Task: estimate the r2SCAN+rVV10 result for one Ne atom in a-MgAl2O4 (at one cell's bottleneck, in a ring of 5 Al, 1 Mg and 6 O atoms, centred 1.8 Å from the nearest atom of the undisturbed glass, closest contact Ne to Mg 2.08 Å) (remark: a learned potential made the glass).
Answer: hop distance over the barrier 3.9 Å, maximum displacement of any glass atom between the initial and final states of the hop 0.9 Å, energy barrier for that single jump from its higher-energy side at coarser settings 0.40 eV and E_m of that single hop from its lower-energy site (coarser settings) 1.09 eV